First-principles data

GaHF4 (#14) / r²SCAN+rVV10 / net magnetic moment: 0.00 μB/atom
Gd2MoO5 (#84) / r2SCAN meta-GGA / calculated least direct gap: 0.58 eV
Na11BiSn4O16 (#3) / r²SCAN+rVV10 / density: 5.10 g/cm³ / energy above competing phases: 38 meV/atom
CuSO4 (cupric sulfate) (#15), transition: Néel / HSE06 fit to orders, Monte Carlo / Néel temperature by the fit to orders in HSE06: 19 K; vs lab value: CuSO4 (CuSO4 type, Pnma): Néel temperature 35 K
CoZn2Si (#129) / r2SCAN meta-GGA / formation energy: -0.07 eV/atom
MgO (Fm-3m), no spin / r²SCAN+U+rVV10 / calculated least direct gap: 5.70 eV; vs lab value: MgO (NaCl type, Fm-3m): band gap 8.0 eV
VOF (vanadium(III) oxyfluoride) (#31) / r²SCAN+U / volume: 11.0 Å³/atom
W2Al4Si (#12) / r2SCAN meta-GGA / formation energy: -0.20 eV/atom
BeMoN2 (#160) / r2SCAN meta-GGA / volume: 8.8 Å³/atom
Y2CoSe2F4 (P2/m) / r²SCAN+rVV10 / net magnetic moment: 0.00 μB/atom
Li2Fe2Ru2O9 (#158) / r2SCAN meta-GGA / net magnetic moment: 0.00 μB/atom
AuF4 (P21/c) / r²SCAN+rVV10 / volume: 13.1 Å³/atom
Mn2BN (#187) / r2SCAN meta-GGA / formation energy: -0.08 eV/atom
CaSiAs2S6 (R-3) / r2SCAN meta-GGA / density: 3.26 g/cm³ / energy above competing phases: 130 meV/atom / cohesive energy: 3.71 eV/atom
LiCo(CO3)2 (#148) / r²SCAN+U / net magnetic moment: 0.00 μB/atom
HoMnPS (P3m1) / r²SCAN+rVV10 / volume: 21.6 Å³/atom